We ran DFT-PBE on VNbMo₂O₁₀ (P4mm, no. 99) and found that its ΔHf is -2.20 eV/atom.
We ran PET-OMat-S (machine-learned potential) on a 2D slab of TiBr₃ (εxx = +1.5%, other strain components zero, x ∥ shortest lattice vector) and found that its strain energy is -0.351 meV per atom and its in-plane uniaxial stress (+ tensile, − compressive) is 0.148 N/m.